* non-crystalline InGaZnO4, In atom (bonded to 5 O; 3.35 Å from the defect) at interstitial H (charge -1; as a hydroxyl; nearest metals Ga at 2.4 Å, Zn at 2.7 Å, In at 2.7 Å, Ga at 2.9 Å and Ga at 3.0 Å): r2SCAN meta-GGA (remark: not checked against measurements; a learned potential made the glass; metals trap two of the electrons, and in HSE06 such forms are almost never as stable as charge +1; includes a lasting rearrangement of the glass; without the cell's charged background, about 0.2 eV higher per unit of positive charge; with the core hole its sign may differ) initial-state In 1s core-level binding energy shift relative to the In average in the defect-free film -0.03 eV, initial-state ΔBE(In 1s) vs. the same atom without the defect -0.30 eV
* the gas-phase ion-pair formation e⁻ + SiH3(NSi2H6) → SiH2(NSi2H6)⁺ + H⁻ + e⁻: CCSD(T)//ωB97X-D3(BJ) (remark: not checked against measurements) minimum energy thermochemically required for the reaction at 0 K 9.74 eV